DFT results

the gas-phase dissociative electron attachment e⁻ + WOCl4(NCMe) → WCl4(NCMe)⁻ + O, NCMe: acetonitrile | r²SCAN-D4//ωB97X-D3(BJ) (remark: not checked against measurements) | thermodynamic energy threshold E_thr at 0 K: 4.28 eV
HfF4 (100), reaction HfCl* + F* + SiCl4(g) → HfCl2* + SiFCl3(g) at a top Hf atom (originally bonded to 6 F), 1.52 nm^2 surface supercell | RPBE//r²SCAN+rVV10 (remark: not checked against measurements; a state may be metastable) | energy change on ligand uptake: 0.15 eV
amorphous InGaZnO4, O atom (bonded to 2 Ga and 2 Zn; 3.02 Å from the defect) at an O vacancy (charge +2; the missing O was bonded to 1 In, 2 Ga and 1 Zn; nearest metals In at 2.3 Å, Zn at 2.3 Å, Ga at 2.4 Å, Ga at 2.7 Å and Ga at 2.9 Å) | DFT (r2SCAN) (remark: such values missed their lab check; a learned potential made the glass; includes a lasting rearrangement of the glass) | ¹⁷O C_Q: -2.18 MHz | EFG tensor asymmetry: 0.73
amorphous In2O3 (a-In2O3), O atom (bonded to 4 In; 2.84 Å from the defect) at an O vacancy holding one H (charge +1; as H on metal; the missing O was bonded to 4 In; nearest metals In at 2.0 Å, In at 2.5 Å, In at 2.6 Å, In at 3.0 Å and In at 3.7 Å) | HSE06 on r²SCAN geometries (remark: such values missed their lab check; a learned potential made the glass) | ¹⁷O C_Q: 2.44 MHz
the reaction cyclo[C(CCH)CCHCHCHCH]* → cyclo[CCCHCHCHCH]* + CHC* on Ru(10-15) | rev-vdW-DF2 | d(C–C) at the saddle point for the bond being cleaved: 2.10 Å | ν_imag of the transition state (magnitude, slab frozen): 224 cm-1 | net QTAIM charge on the adsorbate in the transition state: -1.33 e | E_ZPE(TS) − E_ZPE(IS): -0.06 eV
Ni5Al3 [Cmmm], Al on Ni's site, the 2a Ni site, with the a axis shorter than b | PBEsol + dilute-defect thermodynamics (remark: not checked against measurements) | effective energy of formation of the defect at low temperature, stoichiometric crystal: 0.46 eV
the reaction Ti(CH3CH(CH2)CH3)(CH3)Cl2* → Ti(CH3C(CH2)CH3)(CH3)Cl2* + H* on Al-terminated Al3Ti(110) | r²SCAN+rVV10//rev-vdW-DF2 (remark: this method puts whole depositions too far uphill) | energy change of the surface reaction, each species adsorbed on its own: 0.44 eV
Ni2Al3 [P-3m1, no. 164], randomly distributed Al vacancies, concentration 20% on the aluminum sublattice, 12.0 per 100 sites overall, frozen ions, orientationally averaged | r²SCAN + Kubo-Greenwood on PBEsol geometries (remark: not checked against measurements; the lattice partly rebuilt itself on relaxing; a cell changed shape, which a film might not allow) | electrical resistivity in the T → 0 limit: 70.2 uOhm cm | specific residual resistivity of the defects ρ0/c: 5.9 μΩ cm per % of sites